First-principles data

Formula  Space group  Functional  Partial charge on gold from Bader analysis [e]
Y2AuIn  Fm-3m, no. 225  r2SCAN meta-GGA  -1.79
BaCaAuBi  P4/nmm  r2SCAN meta-GGA  -1.15
K2AuSb  Cmcm, no. 63  r2SCAN meta-GGA  -0.71